amorphous InGaZnO4 (cooled at 3 K/ps), H atom (neighbours Zn at 1.52 Å (which has 3 O), Zn at 2.11 Å (4 O); nearest O at 2.14 and 2.54 Å) at an O vacancy with one H 2.8 Å away (charge 0; as H on metal; the missing O was bonded to 1 Ga and 3 Zn; the metals nearest to the vacant site are Zn at 1.9 Å, In at 2.2 Å, Zn at 2.6 Å, Zn at 2.7 Å and Zn at 3.1 Å) / r2SCAN (remark: not checked against measurements; a learned potential made the glass; it may ionize in a larger cell; this form is never the stable one in HSE06) / Fermi contact term of the ¹H hyperfine interaction 41.6 MHz / A_min(¹H) (hyperfine principal value of smallest magnitude) 40.2 MHz / ¹H A-tensor principal value (middle by absolute value) 40.9 MHz / ¹H hyperfine coupling tensor principal component (largest in magnitude) 43.6 MHz
non-crystalline Ga-Zn oxide of metal composition Ga:Zn = 2:1, H atom (neighbours Zn at 1.71 Å (which has 3 O), Ga at 1.84 Å (3 O); nearest O at 2.47 and 2.51 Å) at an O vacancy with one H 3.0 Å away (charge 0; as H on metal; the missing O was bonded to 2 Ga and 2 Zn; the metals nearest to the vacant site are Ga at 1.9 Å, Zn at 2.1 Å, Ga at 2.1 Å, Zn at 3.2 Å and Ga at 3.2 Å) / r2SCAN (remark: not checked against measurements; a learned potential made the glass; this form is never the stable one in HSE06) / Fermi contact term of the ¹H hyperfine interaction 93 MHz / A_min(¹H) (hyperfine principal value of smallest magnitude) 88.0 MHz / ¹H A-tensor principal value (middle by absolute value) 90.0 MHz / ¹H hyperfine coupling tensor principal component (largest in magnitude) 101 MHz
a-In–Ga–Zn–O with cation ratio In:Ga:Zn = 1:4:1, H atom (neighbours Ga at 1.54 Å (which has 3 O); nearest O at 2.52 and 2.63 Å) at an O vacancy with one H 4.3 Å away (charge 0; as H on metal; the missing O was bonded to 3 Ga; the metals nearest to the vacant site are Ga at 1.7 Å, Zn at 2.0 Å, In at 2.1 Å, Ga at 3.1 Å and Zn at 3.4 Å) / HSE06 on r2SCAN geometries (remark: not checked against measurements; a learned potential made the glass; this form is never the stable one in HSE06) / Fermi contact term of the ¹H hyperfine interaction 2.4 MHz / A_min(¹H) (hyperfine principal value of smallest magnitude) 1.7 MHz / ¹H A-tensor principal value (middle by absolute value) 1.7 MHz / ¹H hyperfine coupling tensor principal component (largest in magnitude) 3.8 MHz
non-crystalline In-Ga oxide of metal composition In:Ga = 1:2, H atom (neighbours Ga at 1.54 Å (which has 3 O), Ga at 2.08 Å (4 O); nearest O at 2.28 and 2.47 Å) at an O vacancy with one H 3.7 Å away (charge 0; as H on metal; the missing O was bonded to 3 Ga; the metals nearest to the vacant site are Ga at 1.7 Å, In at 2.2 Å, In at 2.3 Å, In at 3.0 Å and Ga at 3.4 Å) / r2SCAN (remark: not checked against measurements; a learned potential made the glass; this form is never the stable one in HSE06) / Fermi contact term of the ¹H hyperfine interaction 11.6 MHz / A_min(¹H) (hyperfine principal value of smallest magnitude) 10.1 MHz / ¹H A-tensor principal value (middle by absolute value) 10.8 MHz / ¹H hyperfine coupling tensor principal component (largest in magnitude) 14.0 MHz
non-crystalline Ga-Zn oxide of metal composition Ga:Zn = 5:1, H that isn't a hydroxyl's at an O vacancy holding two H (charge +1; with a neutral H atom or a hole on O) / LAK on r2SCAN geometries (remark: not checked against measurements; a learned potential made the glass; such forms are almost never the stable ones; some sites aren't minima in HSE06) / ⟨a_iso(¹H)⟩ over 6 sites 576 MHz / A_iso(¹H) (min. of 6 sites) 4.0 MHz / ¹H isotropic hyperfine parameter (upper end of the range over 6 sites) 1280 MHz / standard deviation (1σ) of the ¹H isotropic hyperfine coupling constant over 6 sites 515 MHz